DFT results

When Na9Be3B10O21(BO3) (R3) is calculated with r2SCAN, the total magnetic moment per atom is 0.00 μ_B/atom.
When Si2Se3 (No. 5) is calculated with r2SCAN, the total magnetic moment per atom is 0.00 μ_B/atom.
When Ca4SnTe5 (No. 12) is calculated with r2SCAN, the total magnetic moment per atom is 0.00 μ_B/atom.
We ran r²SCAN+rVV10 on As4S3 (No. 146) and found that its total magnetic moment per atom is 0.00 μ_B/atom.
When stoiberite (Cu5V2O10) is calculated with r²SCAN+U, the total magnetic moment per atom is 0.00 μ_B/atom.
When CdAl2Te4 (No. 25) is calculated with r²SCAN+rVV10, the total magnetic moment per atom is 0.00 μ_B/atom.
When InV7O18 (R32) is calculated with r²SCAN+U (remark: the magnetic order is undecided), the total magnetic moment per atom is 0.08 μ_B/atom.
We ran r2SCAN on CsHf3Bi4Sb (No. 47) and found that its total magnetic moment per atom is 0.00 μ_B/atom.
When ZnAlNOF6 (No. 46) is calculated with HSE06+D3, the total magnetic moment per atom is 0.00 μ_B/atom.
When BaBi (P-62m) is calculated with r²SCAN+rVV10, the total magnetic moment per atom is 0.00 μ_B/atom.
When Na4AgPO4 (No. 14) is calculated with r2SCAN, the total magnetic moment per atom is 0.00 μ_B/atom.
When Rh3Ir2Al5 (No. 166) is calculated with r2SCAN, the total magnetic moment per atom is 0.00 μ_B/atom.
We ran r2SCAN on ZnSiO3 (No. 161) and found that its total magnetic moment per atom is 0.00 μ_B/atom.
We ran r2SCAN on Sc7Zn2B10 (No. 65) and found that its total magnetic moment per atom is 0.00 μ_B/atom.
We ran HSE06 on CeGeO4 (No. 88) and found that its total magnetic moment per atom is 0.00 μ_B/atom.
When KLuW2O8 (No. 164) is calculated with r2SCAN, the total magnetic moment per atom is 0.00 μ_B/atom.
When CsRbHfO3 (No. 62) is calculated with r²SCAN+rVV10, the total magnetic moment per atom is 0.00 μ_B/atom.
When CuAu3Ga3AlTe8 (No. 3) is calculated with r²SCAN+rVV10, the total magnetic moment per atom is 0.00 μ_B/atom.
When Sr4Ga10Sn13 (No. 217) is calculated with r2SCAN, the total magnetic moment per atom is 0.00 μ_B/atom.
We ran r²SCAN+rVV10 on Sr4Ge3N2 (P21/m) and found that its total magnetic moment per atom is 0.00 μ_B/atom.
When Ag3O (No. 162) is calculated with r²SCAN+rVV10, the total magnetic moment per atom is 0.00 μ_B/atom.
We ran r²SCAN+U on PbCoGeO4 (P21) (remark: the magnetic order is undecided) and found that its total magnetic moment per atom is 0.00 μ_B/atom.
When PdGeS3 (C2/m) is calculated with rev-vdW-DF2, the total magnetic moment per atom is 0.00 μ_B/atom.
We ran PBEsol on MgCu2Si2 (No. 139) and found that its total magnetic moment per atom is 0.00 μ_B/atom.
When Fe2Se3S (Pc) is calculated with r²SCAN+rVV10, the total magnetic moment per atom is 0.00 μ_B/atom.
We ran r2SCAN on In2P3N7 (No. 113) and found that its total magnetic moment per atom is 0.00 μ_B/atom.
We ran r2SCAN on ordered Ga0.5Al0.5P (No. 8) and found that its total magnetic moment per atom is 0.00 μ_B/atom.
When IrAlSi (No. 64) is calculated with r2SCAN, the total magnetic moment per atom is 0.00 μ_B/atom.
We ran r²SCAN+rVV10 on HgPt3S4 (No. 14) and found that its total magnetic moment per atom is 0.00 μ_B/atom.
When CNOF5 (P1) is calculated with r²SCAN+rVV10, the total magnetic moment per atom is 0.00 μ_B/atom.
When Mg2AgBi2 (No. 12) is calculated with r²SCAN+rVV10, the total magnetic moment per atom is 0.00 μ_B/atom.
When PdO2 (No. 58) is calculated with r²SCAN+rVV10, the total magnetic moment per atom is 0.00 μ_B/atom.